intermediate local minimum on the gas-phase silylation path from IrCl(CO)3 + SiH2Cl2 to Ir(SiHCl2)(CO)3 + HCl, singlet spin state, its reacting bonds limited to the old iridium–chlorine and the new iridium–silicon; ωB97X-D3(BJ); Ir-Cl distance (bond that the reaction breaks) 2.43 Å; Ir-Cl Mayer bond order (bond that the reaction breaks) 0.65; H-Si distance (bond that the reaction breaks) 2.78 Å; H-Si Mayer bond order (bond that the reaction breaks) 0.04; Ir-Si distance (bond that the reaction forms) 2.34 Å; Ir-Si Mayer bond order (bond that the reaction forms) 0.80